1. Hf<sub>0.5</sub>Zr<sub>0.5</sub>O<sub>2</sub>:Sc (6.25 cat%) in the monoclinic P21/c phase with compensating V_O on 1.56% of sites, +1% biaxial strain relative to the polar phase's (001) plane, lowest-energy orientation for this phase, one Hf<sub>15</sub>Zr<sub>15</sub>Sc<sub>2</sub>O<sub>63</sub> SQS cell: r²SCAN+rVV10 mean Bader charge of Sc 2.11 e, mean Bader charge of Hf 2.72 e, mean Bader charge of Zr 2.68 e, mean Bader charge of O -1.35 e
2. ZrO<sub>2</sub>:Sc (6.25 cat%) in the monoclinic P21/c phase with compensating V_O on 1.56% of sites, -1% biaxial strain relative to the polar phase's (001) plane, lowest-energy orientation for this phase, one Zr<sub>30</sub>Sc<sub>2</sub>O<sub>63</sub> SQS cell: r²SCAN+rVV10 mean Bader charge of Sc 2.11 e, mean Bader charge of Zr 2.68 e, mean Bader charge of O -1.34 e